DFT results

When trigonal SrTiTeO6 (P312, No. 149) is calculated with DFT-r2SCAN, the B_0 is 103 GPa.